With r²SCAN + SOC, we obtain for RhNi2Mn in I-4m2 an orbital moment of Mn for c-axis magnetisation of 0.016 μ_B and a Mn orbital magnetic moment (spin quantization axis along a) of 0.022 μ_B.